| compound | case | functional | remark | result |
|---|---|---|---|---|
| reaction Ru(EtCp)(dmpd)* → Ru(cyclo[C(CH2CH3)CCHCHCH])(dmpd)* + H* on Ru(10-15) precovered with 1.2 dmpd per nm² | 1.69 nm² cell, dmpd: 2,4-dimethylpentadienyl | r²SCAN+rVV10//rev-vdW-DF2 | the same calculation in rev-vdW-DF2 missed its lab check on clean surfaces' barriers | activation barrier from the adsorbed reactant 0.24 eV; energy of the transition state relative to the gas-phase reactant -2.45 eV |
| splitting of surface-bound H2O2 into 2 surface-bound OH fragments on rhodium(111) with a pre-existing oxygen coverage of 11.9 atoms per nm² | surface cell area 1.01 nm² | rev-vdW-DF2 | this method missed its lab check on clean surfaces' barriers | activation barrier from the adsorbed reactant 0.43 eV; reverse activation barrier from the separately adsorbed products 1.61 eV |
| the reaction Mo(PhEt)2* → Mo(cyclo[C(CHCH3)CHCHCHCHCH])(PhEt)* + H* on Mo(321) | PhEt: ethylbenzene | rev-vdW-DF2 | this method missed its lab check; an adsorbate's ring lies on the surface, and has nearly left its metal | activation barrier from the adsorbed reactant 0.42 eV |
| cyclo[C(CH2CO)CHCHCHCH]* → cyclo[C(CH2)CHCHCHCH]* + CO* on the Ir(100) surface | - | r²SCAN+rVV10//rev-vdW-DF2 | the same calculation in rev-vdW-DF2 missed its lab check | activation barrier from the adsorbed reactant 0.85 eV |